Simulation summary

With r²SCAN+D3(BJ), we obtain for Bi substituting for Sb in RbGaSbH [P3m1] (1 in 9) (remark: doubtful: it includes the strain energy of another functional's geometry) a substitution energy E_sub of 0.37 eV.
Calculations on neutral Ag on the Co site (Ag(Co)) in cubic TaCo4Ag [#216] (24-atom simulation cell) with DFT (PBEsol) yield a density of electronic states g(E) within roughly 0.4 eV on either side of the Fermi level of 1.207 states/eV per atom, a spin polarization around the Fermi energy of -38.86 % and a maximum spin magnetic moment on a single atom of 0.768 μ_B.
With DFT (PBEsol), we obtain for Lu incorporated on the Au sublattice (Lu(Au)) in auricupride (AuCu3) (1 of 8 replaced) (remark: doubtful) a substitution energy E_sub of -0.04 eV.
Calculations on monoclinic Mg2Si3O8(1 1 0) [#12] (film thickness 14.2 Å) with HISS yield an ionization potential of 9.23 eV.
With DFT-LDA, we obtain for In substituting for Ge in Cu2GeS3 [Cmc21] (1 in 6) (remark: doubtful: it includes the strain energy of another functional's geometry) a substitution energy E_sub of -0.28 eV.
With DFT (PBEsol), we obtain for neutral Ca on the Pt site (Ca(Pt)) (site 2 of 3) in tetragonal Ca2MnPt4Ga3 [#115] (30-atom simulation cell) a density of electronic states g(E) within roughly 0.4 eV on either side of the Fermi level of 0.512 states/eV per atom, a spin polarization around the Fermi energy of -13.47 %, a net spin magnetisation per cell of 11.96 μ_B and a maximum spin magnetic moment on a single atom of 3.668 μ_B.
With HSE12s, we obtain for S substituting for Te in 1T-HfTe2 [P-3m1] (1 in 18) a density of electronic states g(E) within roughly 0.4 eV on either side of the Fermi level of 0.116 states/eV per atom.
Calculations on LaRh2 [P63/mmc] with rev-vdW-DF2 (remark: doubtful: it includes the strain energy of another functional's geometry) yield an enthalpy of formation of -0.60 eV per atom.